Calculated properties

[r²SCAN+rVV10//rev-vdW-DF2] RuO3(OH)* + H* → RuO3* + H2O* on Ru(10-15) (remark: this method puts whole depositions too far uphill): reaction energy (each species adsorbed separately) = 0.24 eV